First-principles data

dimer-reconstructed Si(100)-(2×1) surface with each dimer atom capped by one H, etch step (*Si)SiF3 + H2O(g) → *SiH + SiF3(OH)(g) (H2O breaking the last Si-Si back bond; once the site has reacted with 2 HF), cell area 1.18 nm² by RPBE//r²SCAN+rVV10 (remark: not checked against measurements) → adsorption energy before reaction (negative if bound) 0.06 eV, reaction energy (from the separated reactants to the separated products) -1.45 eV, reaction energy (from the separated reactants to the adsorbed products, before desorption) -1.24 eV, desorption energy of the gaseous product -0.21 eV